First-principles data

Calculations on AlNbO4 (I-4m2) (-1% biaxial strain in the (001) plane) with SCAN yield an energy relative to the unstrained cell of 2.656 meV/atom and a mean in-plane stress, positive in tension of -3.520 GPa.